First-principles data

Al(C2H5)F2 adspecies on the Al termination of NiAl(100)
functional: rev-vdW-DF2
shortest bond from adsorbate Al to surface Al: 2.83 Å
shortest bond from adsorbate F to surface Al: 1.83 Å
Al-C bond length within the adsorbate: 1.96 Å
C-C bond length within the adsorbate: 1.54 Å
Al-F bond length within the adsorbate: 1.89 Å

Al(CH3)3F adsorbate on D0₂₃-type ZrAl3(110), Al termination
functional: rev-vdW-DF2
shortest bond from adsorbate Al to surface Al: 3.17 Å
shortest bond from adsorbate C to surface Al: 2.23 Å
shortest bond from adsorbate F to surface Al: 1.84 Å
longest Al-C bond length within the adsorbate: 2.12 Å
Al-F bond length within the adsorbate: 1.83 Å

AlH(CH3) on Al-terminated RuAl(100) with 14.9 preadsorbed Al atoms per nm², slab area 1.07 × 10⁻¹⁴ cm² per cell
functional: rev-vdW-DF2
remark: the layer is metastable
shortest bond from adsorbate Al to surface Al: 2.54 Å
shortest bond from adsorbate H to surface Al: 1.72 Å
Al-C bond length within the adsorbate: 1.97 Å
C-H bond length within the adsorbate: 1.10 Å
Al-H bond length within the adsorbate: 1.78 Å